First-principles data

Calculations on a neutral Se vacancy (site 1 of 3) in Zn7S4Se3 (Cm) (28-atom cell) with HSE06 yield an average outward displacement of the defect's nearest neighbors of -0.172 Å and a maximum host-atom displacement Δr_max of 0.740 Å.
Calculations on a neutral Pb-on-Sn antisite defect (Pb_{Sn}) (site 1 of 2) in PbSnO3 (C2/c, no. 15) (40-site supercell) with HSE06 yield an average outward displacement of the defect's nearest neighbors of 0.071 Å and a maximum host-atom displacement Δr_max of 0.098 Å.
With r²SCAN, we obtain for a neutral Pd vacancy (site 2 of 2) in CaPd6In6 (C2/m) (26-atom cell) an average outward displacement of the defect's nearest neighbors of -0.049 Å and a maximum host-atom displacement Δr_max of 0.102 Å.
With PBEsol, we obtain for a neutral Al vacancy (next to 6 Al and 8 Co) in IrCo4Al5 (Cmmm) (40-atom cell) an average outward displacement of the defect's nearest neighbors of -0.021 Å and a maximum host-atom displacement Δr_max of 0.056 Å.
Calculations on the neutral Fe vacancy (V_{Fe}) in CaFeSn3 (I4mm, no. 107) (25-site supercell) with r²SCAN yield an average outward displacement of the defect's nearest neighbors of -0.220 Å and a maximum host-atom displacement Δr_max of 0.336 Å.
Calculations on a neutral Si-on-Fe antisite defect (Si_{Fe}) in MnFeSi2 (P4/mmm, no. 123) (32-site supercell) with r²SCAN yield an average outward displacement of the defect's nearest neighbors of 0.114 Å and a maximum host-atom displacement Δr_max of 0.118 Å.
Calculations on the neutral Fe vacancy (V_{Fe}) (next to 2 Co, 6 Ni and 4 Pt) in Fe2Co2PtNi3 (Pmm2, no. 25) (32-site supercell) with r²SCAN yield an average outward displacement of the defect's nearest neighbors of -0.024 Å and a maximum host-atom displacement Δr_max of 0.105 Å.
With r²SCAN, we obtain for the neutral Pt vacancy (V_{Pt}) (site 2 of 3) in Pt5Sn (Cmmm, no. 65) (36-site supercell) an average outward displacement of the defect's nearest neighbors of -0.062 Å and a maximum host-atom displacement Δr_max of 0.148 Å.